| formula | symmetry | system | method | remark | volume per atom [Å3/atom] |
|---|---|---|---|---|---|
| YCu2Si | P63/mmc | - | OFR2 | - | 16.2 |
| Cd4PbSTe4 | R3m, #160 | - | r2SCAN | - | 35.1 |
| BaSr3Ga4In4 | Pm | - | r2SCAN | - | 27.3 |
| scheelite-type BaWO4 | I41/a | at 3 GPa | r2SCAN | - | 16.1 |
| MgBe3O4 | P63mc, #186 | - | PET-OMAD-S (machine-learned potential) | - | 8.0 |
| Al2BP2As | I-4m2 | -0.8% biaxial strain in the (001) plane | PBEsol | - | 17.7 |
| Ca2H3Br | P-3m1, #164 | - | PBEsol | doubtful: it relaxed to a cell whose proportions differ from the given one's by over 8% | 14.4 |
| Ir5Pt3 | P4/mmm, #123 | at 5 GPa | HSE06 | - | 14.2 |
| ordered In0.5Al0.5P | P-4m2, #115 | -3% biaxial strain in the (100) plane | GFN1-xTB (tight binding) | - | 23.0 |
| Al5Bi2AsSb2 | R3m, #160 | - | optB88-vdW | - | 29.8 |
| PtAg5 | P-6m2, #187 | - | rVV10 | - | 17.7 |
| Sn2Zn3SeTe4 | R-3m, #166 | - | rVV10 | - | 27.1 |